First-principles data

r2SCAN meta-GGA predicts that interstitial H (charge 0; with a neutral H atom or a hole on O) in amorphous 2:1:2 indium-gallium-zinc oxide (remark: not checked against measurements; a learned potential made the glass; such forms are almost never the stable ones; most sites ionize in HSE06) has a standard deviation of the whole ESR pattern from In, Ga and H hyperfine splittings (mean over 6 sites) of 17.5 mT, a standard deviation of the whole ESR pattern from In, Ga and H hyperfine splittings (lowest of 6 sites) of 15.4 mT, a standard deviation of the whole ESR pattern from In, Ga and H hyperfine splittings (highest of 6 sites) of 21.4 mT and a scatter (1σ) of the standard deviation of the whole ESR pattern from In, Ga and H hyperfine splittings (over 6 sites) of 2.2 mT.